Calculated properties

gaseous Ni(CH2CHCH2)Br | ωB97X-D3(BJ) | total dipole moment 5.47 D
gaseous MoH(Si(OSiH3)3)(MeCp)(CO)(NO) | ωB97X-D3(BJ) | total dipole moment 3.97 D
gaseous Mo(GeH2Cl)Cl4 | ωB97X-D3(BJ) | total dipole moment 3.21 D
gaseous NbH2(SiHF2)Cp2 | ωB97X-D3(BJ) | total dipole moment 5.25 D
gaseous Mo(NHSi(NH2)3)(N(CH3)2)3 | ωB97X-D3(BJ) (remark: a ground state's spin is unsure) | total dipole moment 1.44 D
gaseous NiC10F12H2O4, the monomer of Ni3(hfac)6, from the solid, SG P21/c, 4 formula units in the primitive cell, crystallographic disorder modelled as ordered | rev-vdW-DF2 | permanent dipole moment 0.01 D
gaseous WO(CH3CH(CH3)O)Cl3 | ωB97X-D3(BJ) | total dipole moment 4.66 D
gaseous Y(C15H26NSi)(C4H14NSi2)2 (C15H26NSi has SMILES Cc1c(C)c(C)[c-]([Si](C)(C)N2CCCC2)c1C, C4H14NSi2 has SMILES C[SiH](C)[N-][SiH](C)C), from the crystal with space group P21/c, 4 formula units per primitive cell | rev-vdW-DF2 | permanent dipole moment 4.86 D | mean bond length ⟨d(Y–N)⟩ 2.387 Å | mean bond length ⟨d(Y–C)⟩ 2.685 Å
gaseous Ga(C7H14NOS)3 (C7H14NOS has SMILES CC(C)N(C(=O)[S-])C(C)C), from the crystal with space group P-1, 2 formula units per primitive cell, hypothetical packing copied from the In analogue | rev-vdW-DF2 | permanent dipole moment 2.07 D | lowest harmonic wavenumber 12 cm^-1 | mean bond length ⟨d(Ga–O)⟩ 2.043 Å | mean bond length ⟨d(Ga–S)⟩ 2.425 Å
gaseous MnCp(CO)(N2), name: carbonyl(cyclopentadienyl)(dinitrogen)manganese | ωB97M-V without VV10//ωB97X-D3(BJ) (remark: a ground state's spin is unsure) | permanent dipole moment 1.92 D
gaseous CoO(CH2CHCH2)(CO)2 | ωB97X-D3(BJ) (remark: a species has a lower, rearranged form) | total dipole moment 3.59 D
gaseous Mo(OSiH2OSiH2OSiH2OSiH2Cl)Cl4 | ωB97X-D3(BJ) | total dipole moment 3.13 D
gaseous Sn(OH)(iPr-amd), name: (N,N'-diisopropylacetamidinato)(hydroxo)tin | ωB97M-V without VV10//ωB97X-D3(BJ) | permanent dipole moment 4.67 D
gaseous Ni(CH3CH(CH3)O)Cp | ωB97X-D3(BJ) | total dipole moment 1.35 D